DFT results

Compound	Space group	Case	Functional	Remark	Result
MgCd2SSe2	Cm	Bi_{Se} (site 4 of 4), 1 out of 12	HISS	-	calculated largest eigenvalue gap in the neighborhood of the Fermi level 1.116 eV; calculated HOMO-LUMO energy gap ΔEHL 1.116 eV; total spin magnetic moment of the cell 1 μB; maximum local spin moment 0.306 μB
MgSc3In2	P4/mmm	-	DFT-PBEsol	-	lowest zone-centre optic mode frequency (negative when imaginary) 81.38 cm^-1
CaYRhPd	F-43m	neutral Pd_{Ca}, periodic cell with 32 atoms	r²SCAN+D3(BJ)	-	mean density of states in a window of roughly ±0.4 eV centred on EF 0.438 states/eV per atom
BeTlBr3	C2/m	-	DFT-PBEsol	-	cell volume per atom 28.4 Å³/atom
Ga2TaNbO8	P2	-	DFT-HSE06	-	calculated bandgap 4.88 eV
ordered Sr2Al1.5Ga1.5	Amm2	-	AM05	doubtful: it includes the strain energy of another functional's geometry	ΔE_mix vs. Cmcm Sr2Ga3 and Cmcm Sr2Al3 -1.489 meV per atom
TiNb2Mn3	P4/mmm	(110) surface, 6.4 Å thin film	AM05	-	mean density of states in a window of roughly ±0.2 eV centred on EF 1.060 states/eV per atom; spin polarization P close to the Fermi level -38.34 %; maximum local spin moment 1.690 μB
Nb5Fe	P4/mmm	-	DFT-r2SCAN	doubtful	magnetization M 0.06 μB/atom
ScCrS3	R-3	-	DFT-r2SCAN	-	a 6.246 Å; unit-cell parameter c 16.94 Å
In4Ga4Se7Te	P1	Zn substituting for In (site 1 of 4), 1 in 8	rev-vdW-DF2	doubtful: it includes the strain energy of another functional's geometry	substitution energy E_sub 0.37 eV
CdZn2Te3	Imm2	(010) surface, 13.2 Å thin film	r²SCAN+D4	-	CBM depth below vacuum 3.53 eV
Mo4GaGeC2	P-6m2	-	DFT-r2SCAN	-	mean density of states in a window of roughly ±0.2 eV centred on EF 0.514 states/eV per atom
SrPdSb	P-6m2	(11-20) surface, 6.8 Å thin film	DFT-HSE06	-	work function 3.94 eV
BaSr	I41/amd	(001) surface, 9.6 Å film	WC	-	work function 0.88 eV
YCu4Zn2	I4/mmm	(101) surface, 3.9 Å thin film	PET-MAD-S 1.6 (machine-learned potential)	-	γ_surf 1.55 J/m²
mitrofanovite Pt3Te4	-	Y_{Pt} (next to 6 Te), 1 out of 21	DFT-PBEsol	-	mean density of states in a window of roughly ±0.4 eV centred on EF 0.369 states/eV per atom
Nb6Mn3O11	P-3m1	neutral Nb_{i}, periodic cell with 40 atoms	DFT-PBEsol	not the ground state; doubtful: the moment doesn't fit the electron count, so bands are partly filled on this k-mesh	total spin magnetic moment of the cell 28.29 μB; maximum local spin moment 4.170 μB
Mn5Fe5Ga2	C2/m	Mo substituting for Fe (next to 3 Fe, 3 Ga and 6 Mn), 20% Mo	DFT-PBEsol	doubtful	a 10.85 Å; unit-cell parameter b 3.579 Å; unit-cell parameter c 7.962 Å; ⟨dNN⟩ (dopant site, 12-fold coordination) 2.600 Å; relative change in mean atomic volume 3.574 %
HgZn3STe3	Amm2	-	SevenNet-0 (machine-learned potential)	-	E_f -0.43 eV per atom
Rh2Ni3	-	(0001) film, about 10 Å thick ({111} on the underlying cubic axes), with Co for the outermost Ni	PBEsol+SOC	-	mean density of states in a window of roughly ±0.2 eV centred on EF 1.342 states/eV per atom; maximum local spin moment 1.932 μB; maximum magnitude of the site-projected orbital moment 0.114 μB
A15 Mo3Ge	-	Ta_{Ge}, 1 out of 8	PET-MAD-S 1.6 (machine-learned potential)	-	substitution energy E_sub 0.68 eV
Pt4PdAu	P4/mmm	neutral Pt_{Au}, 24-atom supercell, referenced to the pure elements	DFT-r2SCAN	-	ΔEf -0.03 eV
V15W	Cmmm	Ti_{V} (site 4 of 7), dopant: Ti, 6.67%	DFT-PBEsol	-	mean density of states in a window of roughly ±0.4 eV centred on EF 1.593 states/eV per atom
CaLa4Au5	P4/mmm	(110) surface, 10.4 Å thin film	optB88-vdW	doubtful: it includes the strain energy of another functional's geometry	γ_surf 1.03 J/m²